Calculations on the first intermediate in the cleavage of the Si–N bond of the SiCN cluster model SiF$_{3}$-N(CH$_{3}$)SiH$_{3}$ by HF$_{2}$⁻ in water (3 further explicit waters, etchant at 1 mol/L, associative path; at this point: adduct) with B3LYP-D4/C-PCM yield a silicon–nitrogen separation along the bond to the leaving group of 1.740 Å.
Calculations on the reaction MoBr* + H* → Mo* + HBr* on Si-terminated hexagonal MoSi2(10-11) with optB88-vdW//rev-vdW-DF2 (remark: this method puts whole depositions too far uphill) yield a Δ$_{r}$E for separately adsorbed species of 2.29 eV.
With RPBE ΔSCF on r2SCAN+rVV10 geometries, we obtain for a surface Si atom (bonded to Si and 4 Ti, and to Ga of the adsorbate; level with the adsorbate-free surface's top heavy atom) beside reacted GaCl3 (split into Ga (on Si) and 3 × Cl (on Ti)) on TiSi$_{2}$(001) (Strukturbericht C54, clean surface) (coverage 0.64 per nm²) (remark: its lab check passed, but had no case like this; the thin slab distorts; the surface is metastable, as it has a lower form; other products may be lower) a Si 2p3/2 core-level binding energy relative to E$_{F}$ (calibrated against one experimental peak) of 99.20 eV and a Si 2p3/2 binding energy shift relative to the substrate peak of 0.12 eV.
With DFT-PBEsol, we obtain for the band of the bend of NH bonded to C and two Mo (mixed with the bend of CH bonded to two C and Mo; the 3rd highest in wavenumber of 3 such; one mode per cell) at the reacting site after the step aniline → NHPh* + H* (aniline dissociates at a bond to H) on pristine Mo(110) (1.1 nm² cell) (remark: such values missed their lab check in r2SCAN+rVV10; the product may have lower forms) a wave number (harmonic) of 704 cm^-1.
With r2SCAN ΔSCF on HSE06 geometries, we obtain for an O atom (bonded to 3 Al at 1.92 to 2.09 Å and 1 In at 2.04 Å; bonded to the added In; 1.9 Å into the amorphous Al2O3 from the interface) at In on Al's site (charge 0; 2.1 Å into the amorphous Al2O3 from the interface) in a stack of amorphous InGaZn$_{4}$O$_{7}$ with an amorphous Al$_{2}$O$_{3}$ overlayer (remark: atoms' shifts narrowly missed their lab check; one small model of the interface) an O 1s XPS peak shift toward higher binding energy from the average position inside the amorphous Al$_{2}$O$_{3}$ before the defect is introduced of -0.57 eV.
Calculations on the metal with the most spin at an O vacancy holding one H (charge 0; with one electron trapped on metals) in amorphous InGaZnO$_{4}$ cooled from the melt at 3 K/ps with LAK on r2SCAN geometries (remark: not checked against measurements; a learned potential made the glass; the isotropic part lacks core polarization; such forms are almost never the stable ones; most sites may ionize in a larger cell; some sites have a separate and much higher structure than the next lower charge's) yield a mean isotropic ⁶⁹Ga hyperfine coupling constant over 7 sites where that is Ga of 1959 MHz, a lowest isotropic hyperfine constant a$_{iso}$ for ⁶⁹Ga of 7 sites where that is Ga of 1267 MHz, an isotropic ⁶⁹Ga hyperfine coupling, highest of 7 sites where that is Ga of 4175 MHz and a scatter (1σ) of the isotropic ⁶⁹Ga hyperfine coupling over 7 sites where that is Ga of 1022 MHz.
With DD-r2SCAN, we obtain for cobalt substituting for silicon in 3C-SiC [F-43m] (net spin 3 μB at charge 0 and 4 μB at charge -1, in a metastable form at charge 0) (remark: the spin is unsure; such values missed their lab check) a vertical photoluminescence energy for electron capture at charge 0 of 1.19 eV, a vertical optical ionization energy, electron to the conduction band, initial charge state -1 of 1.80 eV, a classical (Franck-Condon) emission energy for radiative hole capture at charge -1 of 0.80 eV and a vertical valence-band-to-defect transition energy, initial charge 0 of 1.41 eV.
Calculations on Ru(dmpd)2* → Ru(CH$_{3}$C(CH)CHC(CH$_{2}$)CH$_{3}$)(dmpd)* + H* on Ru(0001) + 3.8 NH/nm² (1.59 nm² cell, dmpd: 2,4-dimethylpentadienyl) with harmonic transition-state theory on RPBE//rev-vdW-DF2 (remark: any barrier to entering the layer is left out; may be too fast, as any rise to the separated fragments isn't counted) yield a log₁₀ of the reaction probability per gas-surface collision at 300 °C, without blocking by the layer of -20.7.
Calculations on tungsten substituting for hafnium adjacent to silicon substituting for hafnium in monoclinic HfO$_{2}$ (net spin 2 μB at charge -2 and 1 μB at charge -3, in a metastable form at charge -2) with HISS (remark: the pair isn't bound at some charges; such values missed their lab check) yield a structural relaxation energy of the q = -2 state from the atomic positions of the q = -3 state of 0.88 eV, a Huang–Rhys factor for lattice relaxation after the charge-state change -3 → -2, evaluated in charge state -2 of 16, an energy of the effective phonon mode at charge -2, 1D configuration coordinate for the -2/-3 transition of 46 meV, a structural relaxation energy of the q = -3 state from the atomic positions of the q = -2 state of 0.82 eV, a Huang–Rhys factor for lattice relaxation after the charge-state change -2 → -3, evaluated in charge state -3 of 16 and an energy of the effective phonon mode at charge -3, 1D configuration coordinate for the -2/-3 transition of 43 meV.
With r2SCAN+rVV10 on r2SCAN geometries, we obtain for an interstitial Rh in OSG (SiCOH) (a quarter of bridging linkages CH$_{2}$) (charge 0, mean over cells) (remark: not checked against measurements; the glass is a bond-switching model) a diffusion barrier for 10 Å of travel starting at the global-minimum site of 1.24 eV.
Calculations on the gas-phase insertion pathway from SiH$_{3}$N(CH$_{3}$)$_{2}$ + GeH$_{2}$ to CH$_{3}$N(CH$_{3}$)SiH$_{2}$GeH$_{3}$ with ωB97M-V//ωB97X-D3(BJ) yield an Eckart-barrier tunneling enhancement factor at the highest saddle point at 100 °C of 1, an Eckart-barrier tunneling enhancement factor at the highest saddle point at 200 °C of 1, an Eckart-barrier tunneling enhancement factor at the highest saddle point at 300 °C of 1 and an Eckart-barrier tunneling enhancement factor at the highest saddle point at 400 °C of 1.
With r2SCAN+rVV10//rev-vdW-DF2, we obtain for the reaction Al(dmap)Cl2* → Al(dmap)Cl* + Cl* on Al/Cu-terminated θ-CuAl2(101) (dmap: 1-dimethylamino-2-propoxide) (remark: this method puts whole depositions too far uphill) a Δ$_{r}$E for separately adsorbed species of -0.23 eV.
Calculations on the reaction Hf* + 4 F* + 2 CH3CN(g) → Hf vacancy + HfF4(CH3CN)2(g) at a top Hf atom (originally bonded to 6 F) on HfF$_{4}$(100) facet (1.52 nm² cell) with ωB97M-V//r2SCAN+rVV10 (remark: not checked against measurements) yield a ΔE$_{overall}$ per atom removed of 2.33 eV.
With ωB97M-V/SMD//B3LYP-D4 with 12 explicit outer waters, we obtain for TaO(C$_{7}$H$_{4}$O$_{3}$)(OH)$_{2}$(H$_{2}$O)⁻ (aq) (octahedral, singlet, ligand bound by 1 carboxyl O and 1 phenolic O; ligand, in any protonation state: salicylate) a total IAO charge on the outer water molecules of -0.09 e.
Calculations on an In atom (with a share of the trapped electrons; neighbours O at 2.11, 2.20, 2.24 and 2.33 Å; nearest metal In at 2.66 Å; 3.5 Å from the defect) at interstitial H (charge -1; as a hydroxyl; nearest metals Ga at 2.3 Å, Ga at 2.6 Å, In at 2.6 Å, Ga at 2.6 Å and In at 2.7 Å) in amorphous In-Ga oxide (In:Ga = 1:1) with DFT-r2SCAN (remark: such values missed their lab check, which had only other elements; a learned potential made the glass; metals trap two of the electrons, and in HSE06 such forms are almost never as stable as charge +1; includes a lasting rearrangement of the glass) yield a QCC C_Q for In-115 of -270 MHz and an EFG asymmetry parameter η of 0.65.
With rev-vdW-DF2, we obtain for dissociation of adsorbed Al(CH$_{3}$)$_{3}$Br into adsorbed Al(CH$_{3}$)$_{2}$Br and CH$_{3}$ on the Al-terminated (110) surface of D0₂₃ ZrAl$_{3}$ (remark: this method missed its lab check; further bonds break past the saddle) an activation energy from the adsorbed reactant of 0.36 eV.
Calculations on interstitial Au in HfZrO4 [Cmmm] with DFT-HSE06 (remark: a lower state may be missing; spin-orbit coupling matters here, and is left out; the carriers may be the host's own; less sure for a partly filled d or f shell; the host's gap may be too narrow; this method missed its lab check) yield a (3+/+) transition level above the valence band of 1.84 eV, a (3+/+) transition level below the conduction band of 3.52 eV, a (+/-) transition level above the valence band of 3.84 eV and a (+/-) transition level below the conduction band of 1.52 eV.
With PW6B95-D3(BJ)//ωB97X-D3(BJ), we obtain for the reactant complex of the gas-phase ligand exchange Rh(EtCp)(CO)2 + AlCl3 → RhCl(CO)2 + Al(EtCp)Cl2 (singlet) (remark: not checked against measurements) a H − H(separated reactants) at 298 K of -115.5 kJ/mol.
With PBEsol ΔSCF on r2SCAN geometries, we obtain for hydrogen at an interstitial site adjacent to a cadmium monovacancy in CdTe (charge -1, atom: Te with 3 Cd at 2.78 to 2.79 Å, 2.6 Å from the defect) (remark: such values missed their lab check, which had only other elements) a Te 3d XPS chemical shift relative to the defect-free host of -0.63 eV.
Calculations on Cl_O in amorphous In-Ga-Zn-O (In:Ga:Zn = 3:2:1) (mean over sites) with HSE06 (relaxed in HSE06) (remark: a learned potential made the glass; not checked against measurements; some of the neutral vacancies are shallow in r2SCAN, and may ionise in a larger cell) yield a Fermi level, counted upwards from the conduction band minimum, at which the ion takes two electrons and parts into a neutral O vacancy and a distant ion (charge +1) of 0.63 eV.
Calculations on the etch step (*Ge)3GeF + NH3(g) → (*Ge)3Ge(NH2) + HF(g) (NH3 replacing F) on (111) surface of germanium with one F atop every top-layer Ge atom (1.25 nm² cell) with HSE06-D3(BJ)//r2SCAN+rVV10 (remark: r2SCAN+rVV10 missed its lab check on barriers; the saddle may be that of another motion) yield an E$_{act}$ relative to an intermediate state of 0.51 eV, a TS energy relative to separated reactants of -0.25 eV, an E$_{a}$,reverse relative to an intermediate of 0.23 eV and an overall activation energy with desorption included, taken as the largest climb from any state to a later one of 0.86 eV.
With DFT-r2SCAN, we obtain for an O atom (bonded to 1 In and 3 Zn; to 1 In and 4 Zn without the defect; 2.77 Å from the defect) at an O vacancy holding one H (charge -1; as H on metal; the missing O was bonded to 1 In and 3 Zn; nearest metals In at 1.7 Å, Zn at 1.9 Å, Zn at 2.0 Å, Zn at 2.2 Å and Zn at 3.1 Å) in amorphous In-Zn-O with In:Zn = 1:3 (remark: not checked against measurements; a learned potential made the glass; it may ionize in a larger cell; metals trap two of the electrons, and in HSE06 such forms are almost never as stable as charge +1; without the cell's charged background, about 0.2 eV higher per unit of positive charge; with the core hole its sign may differ) an initial-state ΔBE(O 1s) vs. the O mean in the defect-free film of 0.22 eV and an initial-state O 1s core-level binding energy shift relative to the same atom in the defect-free structure of 0.26 eV.
With RPBE//rev-vdW-DF2, we obtain for the reaction 5/3 Ni2Al3(s) + NiCl2(g) → 2/3 AlCl3(s) + 13/3 NiAl(s) (remark: this method missed its lab check, putting depositions too far uphill) an electronic contribution to the reaction energy of -3.49 eV, a Δ$_{r}$G at 200 °C, p$_{i}$ = 1 bar for every gas of -2.56 eV, a Δ$_{r}$G at 300 °C, p$_{i}$ = 1 bar for every gas of -2.38 eV and a Δ$_{r}$G at 400 °C, p$_{i}$ = 1 bar for every gas of -2.20 eV.
With PBEsol ΔSCF on r2SCAN geometries, we obtain for silicon substituting for aluminum adjacent to boron substituting for aluminum in AlN (charge -1, atom: B with 3 N at 1.66 to 1.68 Å and 2 Al at 2.19 to 2.21 Å, part of the defect) (remark: such values missed their lab check, which had only other elements) a ΔE$_{B}$(B 1s) relative to B_Al (q = 0) of -2.97 eV.